tetragonal SrC2, +1% [110] uniaxial strain; r2SCAN meta-GGA; strain energy per atom: 0.515 meV/atom; stress along the uniaxial loading direction (positive for tension): 0.911 GPa
trigonal HfNbC2 (P-3m1); SevenNet-l3i5 (machine-learned potential); Hill shear modulus: 138.4 GPa; polycrystalline Young's modulus (Hill): 352.2 GPa; stiffness matrix element C11: 456.8 GPa; stiffness matrix element C12: 136.3 GPa; stiffness matrix element C13: 137.3 GPa; stiffness matrix element C33: 602.9 GPa
ScGa2AlN4 (P-4m2); DFT (PBEsol); stiffness matrix element C13: 143.5 GPa; stiffness matrix element C33: 243.1 GPa; stiffness matrix element C44: 75.07 GPa; Hill-averaged Poisson ratio: 0.325; longitudinal sound speed in the polycrystalline material: 7.601 km s⁻¹; polycrystalline transverse sound velocity: 3.873 km s⁻¹
orthorhombic NbMoN2 (Pmm2), keeping the WMoN2 lattice; DFT (PBEsol); room-temperature resistivity: 15.8 μΩ cm
tetragonal In2BP3 (I-4m2); PBE+D3 (remark: doubtful: the gap is so narrow that the bands may be inverted); conduction-band effective mass: 0.28 m_e
fcc Cu, at a pressure of 1.5 GPa; PET-OMAD-S (machine-learned potential); B0: 159 GPa [experimental value: Cu (Fm-3m) at ambient pressure: bulk modulus 140 GPa (cold-drawn)]
rhombohedral Sb; DFT (PBEsol); lattice parameter a: 4.320 Å; cell parameter along the c axis: 11.07 Å; density: 6.782 g/cm³; mean nearest-neighbour distance: 2.926 Å; d_min(Sb–first shell): 2.926 Å; longest Sb bond length in the first coordination shell: 2.926 Å [experimental value: a = 4.308, c = 11.274 Å (α, 298 K, average of several determinations, X-ray diffraction), density 6.684 g/cm³ (hexagonal, 298 K)]
tetragonal KLiTe (P4/nmm); vdW-DF-C09; computed band gap: 2.59 eV